compound  symmetry  system  theory  remark  top zone-centre optical mode [cm^-1]
Nb4 Rh4 Sb1 Sn3  #215  (111) biaxial strain, ε = -1%  PET-OMat-S (machine-learned potential)  without LO-TO splitting  231
Sc2 Si1 Te1  #166  (10$\bar{1}$0) biaxial strain, ε = +1%  r²SCAN  without LO-TO splitting  312